First-principles data

| compound | space group | method | formation energy [eV per atom] |
|---|---|---|---|
| Co₁₀ScZr | Pmmm, orthorhombic | r²SCAN | -0.09 |